Calculated properties

We ran r2SCAN-D4/SMD//B3LYP-D4 on the aqueous cleavage of the Si-N bond of SiF3-N(SiH3)2 (a cluster model of silicon nitride) by NH2OH (by its O) (microsolvated by 3 extra waters, 1 mol/L etchant, associative route) (remark: this method missed its lab check; ωB97M-V's Si-N barriers are far below those from measured etch rates) and found that its activation free energy at 25 °C (largest rise from the reactants or any earlier minimum) is 58.3 kJ mol⁻¹ and its log10 of the per-bond transition state theory rate in s⁻¹ at 25 °C in 1 M etchant is 2.6.